crystal	system	method	remark	initial-state O 1s core-level shift (CLS) from the mean O binding energy in the defect-free film [eV]	change in the atom's initial-state O 1s binding energy on introducing the defect [eV]
InGaZnO₄ quenched into the amorphous state at 3 K ps⁻¹	O atom (bonded to 3 Ga; 2.54 Å from the defect) at an O vacancy holding two H (charge +2; as one H on metal and a hydroxyl; the missing O was bonded to 3 Ga; nearest metals Ga at 1.6 Å, Ga at 2.1 Å, Ga at 2.7 Å, Ga at 2.9 Å and In at 3.4 Å)	r2SCAN meta-GGA	not checked against measurements; a learned potential made the glass; includes a lasting rearrangement of the glass; without the cell's charged background, about 0.2 eV higher per unit of positive charge; with the core hole its sign may differ	0.05	-0.16